crystal & symmetry & system & theory & result & observed \\
\hline
MgZn$_4$SeTe$_4$ & R3m, rhombohedral & at a pressure of 2 GPa & r2SCAN & a 4.249 Å; lattice parameter c 52.37 Å; ρ$_{calc}$ 5.324 g/cc; average distance from each atom to its closest neighbor 2.574 Å; d$_{min}$(Te–first shell) 2.607 Å; distance from Te to its farthest first-shell neighbor 2.754 Å & - \\
stannite Cu$_2$CdSnS$_4$ & - & - & HSE06 & a 5.617 Å; lattice parameter c 10.91 Å; ρ$_{calc}$ 4.692 g/cc; average distance from each atom to its closest neighbor 2.378 Å; d$_{min}$(Cd–first shell) 2.546 Å; distance from Cd to its farthest first-shell neighbor 2.546 Å & a = 5.586 Å (298 K), density 4.778 g/cm³ (stannite, 300 K, X-ray) \\
LaYRhNi intermetallic & Amm2, orthorhombic & - & r2SCAN & a 4.194 Å; cell parameter along the b axis 3.873 Å; lattice parameter c 10.76 Å; ρ$_{calc}$ 7.403 g/cc; average distance from each atom to its closest neighbor 2.817 Å & - \\
HfZrPd$_2$Cu$_2$Al$_2$ & P-4m2, tetragonal & - & r2SCAN & a 4.448 Å; lattice parameter c 6.335 Å; ρ$_{calc}$ 8.792 g/cc; average distance from each atom to its closest neighbor 2.722 Å & - \\